formula & case & functional & remark & r(Ru-Cl) at the TS, bond formed [Å] & interatomic Ru-Cl distance in the activated complex (bond cleaved by the reaction) [Å] & ν$_{imag}$ of the transition state (lower bound) [cm-1] \\
\hline
Ru(10$\bar{1}$0) at a terrace loading of 1.1 Cl/nm² & etch step *RuCl + *Cl → RuCl2(g) (the Ru is an adatom, and takes Cl from the terrace), 0.92 nm² cell & r²SCAN+rVV10 & r2SCAN+rVV10's magnetism here may be an artefact; the saddle may be that of another motion & 3.36 & 3.45 & 72 \\